Computed values

Formula; Space group; System; Functional; Remark; Result
[Ga(H2NSO3)(H2O)5]²⁺ dissolved in water; -; "octahedral, singlet, ligand bound by 1 sulfuryl O; ligand, in any protonation state: sulfamate"; ωB97M-V/SMD//B3LYP-D4 with no outer waters; -; "IAO partial charge of Ga 1.39 e; IAO fragment charge of the H2NSO3 ligand -0.54 e; average intrinsic atomic orbital (IAO) charge per coordinated water molecule 0.23 e; charge of the most positive hydrogen atom in the intrinsic atomic orbital basis 0.458 e"
layered hexagonal Al0.75Sc0.25N (layers constrained to be planar) doped with 18.8% Mg on the cation sublattice and charge-compensated by 6.25% vacancies on the N sublattice; -; stress-free, one quasi-random Al27Sc12Mg9N45 cell; HSE06 on r²SCAN+rVV10 geometries; this method missed its lab check; calculated energy band gap (counting any defect levels) 1.67 eV
brookite TiO2 with 1 Mg for Ti and 1 O vacancy in 16 formula units; -; lowest arrangement found, stress-free, space group P1; r²SCAN+rVV10; "not checked against measurements; the brookite cell's phonons weren't tested"; "shortest unit-cell edge 5.149 Å; second-longest lattice constant 5.446 Å; maximum lattice parameter 9.171 Å; V per formula unit 32.15 Å^3; largest deviation of an atom from its ideal position 0.25 Å"
amorphous form of HfF4; -; ligand transfer F* + Al(CH3)3 → CH3* + AlF(CH3)2, which hands CH3 to a top Hf atom (originally bonded to 6 F), 1.39 nm² cell; r²SCAN+rVV10; one site of one small amorphous model; "r(C-Hf) at the TS, bond formed 2.29 Å; r(Al-F) at the TS, bond formed 1.81 Å; aluminum-carbon distance in the transition-state geometry, for the bond that breaks 2.40 Å; fluorine-hafnium distance in the transition-state geometry, for the bond that breaks 2.09 Å; lower bound on ν‡, the imaginary frequency at the saddle point 103 cm-1"
the reaction N2* → 2 N* on Si-terminated PtSi(011) (axes b < a < c); -; -; harmonic transition-state theory on r²SCAN+rVV10//rev-vdW-DF2; "the same calculation in rev-vdW-DF2 missed its lab check on barriers; a structure isn't fully relaxed; the surface itself rearranges; a much lower path may exist"; "log10 of the forward rate constant in s⁻¹ at 200 °C -23.3; log10 of the forward rate constant in s⁻¹ at 300 °C -17.6; log10 of the forward rate constant in s⁻¹ at 400 °C -13.6; log10 of the reactive sticking probability at 300 °C -29.8"
pyrrole adsorbed on bare θ-TaN(0001), ending in Ta; -; coverage 1.12 per nm², intact; r²SCAN+rVV10; the surface is metastable, as it has a lower form; "shortest bond from adsorbate C to surface Ta 2.12 Å; shortest bond from adsorbate N to surface Ta 2.11 Å; largest Δd(C-C) on adsorption 0.179 Å; largest-magnitude change in C-N bond length on adsorption (signed) 0.134 Å; largest-magnitude change in C-H bond length on adsorption (signed) 0.034 Å"
beta-Ga2O3; C2/m; vanadium (V, which isn't a vacancy) on Ga's site, on the 4i site with 6 O neighbours at a mean 2.00 Å; DD-RSH-CAM; "a charge may not be stable; this method missed its lab check"; minimum stable charge state -1 e
reaction Ru(hfac)* → Ru(CF3C(O)CC(CF3)O)* + H* on Ru(0001); -; hfac: hexafluoroacetylacetonate; optB88-vdW//rev-vdW-DF2; the same calculation in rev-vdW-DF2 missed its lab check; forward barrier E_a,fwd, referenced to the adsorbed reactant 0.48 eV
TiPdSi; Pnma, orthorhombic; r2SCAN structure, axes b < a < c; r²SCAN+SOC; -; v_F (Fermi-surface average) 2.34 ×10⁵ m/s
low-k organosilicate glass (SiCOH) with a 2:3 CH3:Si ratio (Si27C18O45H54 supercell); -; one CO2 molecule, at one cell's lowest site, centred 2.65 Å from the nearest atom of the undisturbed glass, closest contact O to H 2.66 Å; r²SCAN on r²SCAN+rVV10 geometries; "not checked against measurements; the glass is a bond-switching model"; E_sol (vs. free gas, < 0 if bound) -0.14 eV
Cl⁺ elimination from MoCl(CO)4⁺ in vacuum to yield Mo(CO)4; -; -; ωB97M-V//ωB97X-D3(BJ); "not checked against measurements; a ground state's spin is unsure"; ΔE_diss(0 K) 8.31 eV
LaRu2Al2B; P4/mmm, tetragonal; r2SCAN structure; PBEsol + Boltzmann transport with a constant mean free path; the same calculation in r2SCAN missed its lab check; "normal Hall coefficient at 295 K (low field along a, negative for n-type conduction) 8.52 ×10⁻¹⁰ m³/C; ordinary weak-field Hall coefficient at 295 K with the field along the c axis (negative for electron-like carriers) 1.41 ×10⁻¹⁰ m³/C; ordinary R_H at 295 K (low-field limit, directional average, negative if electron-like) 6.15 ×10⁻¹⁰ m³/C"
alpha-Al2O3; R-3c; C on O's site, charge 0, C2 symmetry, atom: the defect's C, with 4 Al as neighbours; r2SCAN meta-GGA; -; "maximum eigenvalue of the atom's 3×3 on-site Hessian block (all other atoms frozen) 30.1 eV/Å²; on-site IFC (intermediate axis, other atoms fixed) 16.3 eV/Å²; on-site IFC (softest axis, other atoms fixed) 6.99 eV/Å²"
gaseous As(SiMe3)Cl2; -; name: dichloro(trimethylsilyl)arsine; binary-encounter-Bethe (BEB) theory on Hartree-Fock orbitals with an ωB97M-V threshold; not checked against measurements; "σ_max (total electron-impact ionization) 21.5 Å²; E(σ_max) for electron-impact ionization 68 eV"
N3≡Ga• dangling bond near the SiO2/Al0.25Ga0.75N polar-face interfaces; -; 0.6 Å into the Al0.25Ga0.75N from interface 1, the metal face, (0001), of Al0.25Ga0.75N against SiO2; r2SCAN meta-GGA; "one site in one model; one charge is only metastable; the same calculation in HSE06 failed its lab check on Si and SiC"; 0/-1 trap level above the Al0.25Ga0.75N valence band edge 3.13 eV
bixbyite Y2O3; -; copper interstitial (Cu_i); r²SCAN with HSE06 band edges; "a lower state may be missing; the guest may have taken a host atom's site; the carriers may be the host's own; a further charge may be stable"; minimum stable charge state -1 e
the reaction tmeda* → CH3N(CH3)CH2CHN(CH3)CH3* + H* on Co(0001); -; tmeda: tetramethylethylenediamine; harmonic transition-state theory on optB88-vdW//rev-vdW-DF2; the same calculation in rev-vdW-DF2 missed its lab check on barriers; "log10 of the forward rate constant in s⁻¹ at 200 °C 8.1; log10 of the forward rate constant in s⁻¹ at 300 °C 9.1; log10 of the forward rate constant in s⁻¹ at 400 °C 9.9; log₁₀(k_−1/s⁻¹), reverse step, per site with θ = 1 for each reacting adsorbate, T = 300 °C 7.1; log10 of the reactive sticking probability at 300 °C 0.0"
the reaction CH2CCHCCH* → CH2CCHCC* + H* on Al/Rh-terminated RhAl(110); -; -; rev-vdW-DF2; -; "d(C–H) at the transition state for the bond being cleaved 1.61 Å; abs(ν_imag) at the TS, rigid slab 822 cm-1; total net Bader charge of the adsorbed species in the TS geometry -1.94 e; zero-point energy correction to the forward activation energy -0.15 eV"
F on O's site in amorphous In-Ga-Zn oxide (In:Ga:Zn = 1:4:1); -; at an O site originally bonded to Ga at 1.87 Å, Ga at 2.10 Å, In at 2.18 Å; HSE06 (relaxed in HSE06); "a learned potential made the glass; not checked against measurements; one site in one model"; "O vacancy filling energy relative to ½F2 (q = 0 empty, q = +1 filled, E_F at the CBM, negative if exothermic) -5.01 eV; O vacancy filling energy relative to ½F2 (q = +2 empty, q = +1 filled, E_F at the CBM, negative if exothermic) -4.52 eV"
zinc-blende InP; F-43m, cubic; interstitial sodium diffusion, path: the lowest for long-range travel, charge +1; HSE06 hybrid DFT; the same calculation in r2SCAN missed its lab check; "migration volume (positive if pressure raises the barrier) 3.0 Å^3; ∂E_m/∂ε_biax in the (001) plane, tensile strain positive -12 meV/%; lower limit over orientations of the slope of hopping barrier versus tensile strain, uniaxial loading along [110] -28 meV/%; max. dE_m/dε over orientations (uniaxial stress ∥ [110], tensile ε > 0) 17 meV/%"
the aqueous reaction SiF3(SnH3) + H2O2 → SiF3(OSnH3) + H2O; -; undissociated molecules at 1 mol/L in pure water, no explicit solvent; r²SCAN-D4/SMD//B3LYP-D4; checked against only a few measurements; ΔG at 25 °C -470.9 kJ/mol
reaction SiCl2OCH(CH2N(CH3)2)(CH3)* → SiClOCH(CH2N(CH3)2)(CH3)* + Cl* on Ni/Si-terminated NiSi(010) (axes b < a < c); -; -; harmonic transition-state theory on r²SCAN+rVV10//rev-vdW-DF2; "the same calculation in rev-vdW-DF2 missed its lab check on barriers; the surface itself rearranges"; "log10 of the forward rate constant in s⁻¹ at 200 °C 6.1; log10 of the forward rate constant in s⁻¹ at 300 °C 7.3; log10 of the forward rate constant in s⁻¹ at 400 °C 8.2; log₁₀(k_−1/s⁻¹), reverse step, per site with θ = 1 for each reacting adsorbate, T = 300 °C 4.2"
amorphous SiO2 film surface with an areal OH density of 4.1/nm²; -; reaction OH* + Hacac → acac* + H2O (Hacac = acetylacetone (enol)), 1.45 nm² cell; r²SCAN+rVV10; "one patch of a glass that a learned potential made; the slab has a lower form"; "d_TS(H–O) of the bond formed in the reaction 1.07 Å; d_TS(Si–O) of the bond formed in the reaction 1.77 Å; O–H separation at the saddle point for the bond that breaks 1.37 Å; Si–O separation at the saddle point for the bond that breaks 1.82 Å; lower bound on the magnitude of the imaginary vibrational frequency at the transition state 70 cm-1; ZPE(TS) − ZPE(separated reactants) 0.04 eV"
reaction of CuI with SiH4 to form Cu(SiH3) and HI in the gas phase; -; -; ωB97X-D3(BJ); -; "reacting Cu-I bond length in reactant 1 2.37 Å; Cu–I Mayer bond order in the first reactant (reacting bond) 1.04; q_Hirshfeld(Cu) in the first reactant 0.36 e; length of the reacting H–Si bond in the second reactant 1.48 Å; MBO(H–Si) for the reacting bond in the second reactant 0.96"
ScRu6P4; P-6m2, hexagonal; r2SCAN structure; LAK; -; v_F (Fermi-surface average) 3.90 ×10⁵ m/s
SiC; P6_3mc, hexagonal; Al_Si at an a-type edge threading dislocation, 4H polytype, Burgers vector 1/3⟨11-20⟩, line along [0001], glide plane (1-100), lowest core structure found, one defect per 10.1 Å of line; r2SCAN meta-GGA; not checked against measurements; "(0/-1) transition level above the bulk valence band maximum for the defect at the dislocation core 1.00 eV; (0/-1) transition level above the bulk valence band maximum for the defect in bulk material 0.07 eV"
Si substituting for Mo at the asymmetric 60° grain boundary (-9 3 4)/(-5 -1 20) in C11b MoSi2; -; lowest arrangement found, 6.63 antisite atoms per nm²; LAK + Landauer transport; "the same calculation in r2SCAN missed its lab check on pure metals' clean boundaries; a lower structure may exist; sensitive to the cell, as the crystal has few channels; may not be converged"; "ASR (area-specific resistance) 38.5 fΩ m²; 1 − T̄ for electrons incident from the (-9 3 4) grain (T̄ = mean transmission probability) 80.0 %; 1 − T̄ for electrons incident from the (-5 -1 20) grain (T̄ = mean transmission probability) 82.5 %; Landauer conductance per unit cross-sectional area 0.02111 ×10¹⁵ S/m²"
hydroxylated monoclinic HfO2(-111), with 2.3 terminal OH, 2.3 bridging OH and 2.3 H2O per nm²; -; band of the scissor of OH2 bonded to Hf (3 modes per cell), 1.3 nm² cell; rev-vdW-DF2; not checked against measurements; out-of-plane IR intensity per cell 14 km/mol
hydrolytic cleavage of the boron–nitrogen bond of the SiBN model compound B(OH)2-NHSiH3 by H2O in an aqueous medium; -; 3 further explicit waters, in pure water, associative path; LC-ωPBE-D3(BJ)/SMD//B3LYP-D4; this method missed its lab check; "Δ‡G at 25 °C (greatest increase from the reactants or any preceding local minimum) 76.7 kJ/mol; log10 of the reaction rate per bond in 1/s from the Eyring equation for pure water at 25 °C -0.6"
ZnMe2 adsorbed on hydroxylated wurtzite ZnO(0001), with 5.6 bridging OH per nm²; -; coverage 0.92 per nm², reacted: split into ZnCH3 (on O) and CH3 (on Zn), 1 Zn-C bond opened; rev-vdW-DF2//r²SCAN+rVV10; "not checked against measurements; the slab has an unscreened polarization field; other products may be lower"; ΔE_ads, reactive, from the gas phase (exothermic < 0) -1.43 eV
interstitial carbon at the commensurate Ti(0001)/Al3Sc(111) interface; -; one solute atom per 0.87 nm², matched at 1:4 surface cells, rotated by 0°, Ti strained by -1.6% and -1.6%; RPBE; "the same calculation in r2SCAN missed its lab check; an idealized interface, with no sites tried inside the Ti; a lower, rearranged form isn't counted; the conductor would break within itself first"; Rice-Wang embrittlement energy per solute atom, signed negative for embrittlers and positive for cohesion enhancers, solute ending up on the Al3Sc fracture surface 0.75 eV
Ni-substituting Cu at the [001] symmetric tilt Σ5 (310) grain boundary in CsCl-type NiAl; -; one solute atom per 0.78 nm²; DFT (PBEsol); not checked against measurements; Rice-Wang change in work of separation per solute atom, solute left in its as-cleaved position (negative if embrittling) -0.49 eV